{"formula": "CoNiGeSi", "sg": "P21, no. 4", "case": "[010] axis strained by +3.6%, remaining dimensions unchanged", "xc": "DFT-PBE", "mean distance to the closest neighbouring atom [Å]": 2.357, "distance from cobalt to the closest atom in its first coordination shell [Å]": 2.318, "distance from Co to its farthest first-shell neighbor [Å]": 2.915}
{"formula": "LuSbPNF2", "sg": "Pm, no. 6", "case": "+2.4% biaxial strain in (010), no Poisson relaxation", "xc": "DFT-PBE", "mean distance to the closest neighbouring atom [Å]": 2.169, "distance from lutetium to the closest atom in its first coordination shell [Å]": 2.021, "distance from Lu to its farthest first-shell neighbor [Å]": 2.273}